Calculated properties

At the r²SCAN on r²SCAN+rVV10 geometries level, a C atom (in a molecule with no bond to the surface; bonded to 2 C and N) of intact adsorbed aniline on α-cristobalite SiO<sub>2</sub> (101) with a trimethylsiloxy grafting density of 2.4 nm⁻² and a surface OH density of 2.4 nm⁻² (adsorbate coverage of 0.61 per nm²) (remark: one of several forms of this termination) shows a Bader effective charge of carbon in the ground state of 0.29 e, a Bader charge on core-ionised C, counting the hole's positive charge of -0.86 e and a Bader electron gain ΔN of the adsorbate in response to core ionization (overestimates the transferred charge) of 0.09.